Simulation summary

crystal & symmetry & method & result \\
\hline
CaGa2Se4 & P-42m & evGW0@r2SCAN & theoretical band gap 2.56 eV \\
CuAuK2S2 & C2/m & PET-OMat-S+D3(BJ) (machine-learned potential) & wavenumber of the lowest-lying optical phonon at the Brillouin zone centre (negative if imaginary) 43.53 cm-1 \\